Computed values

Q: What does PET-MAD-S 1.6 (machine-learned potential) give for tetragonal Ba3Y (space group P4/mmm)?
A: The V/N is 51.6 Å^3/atom.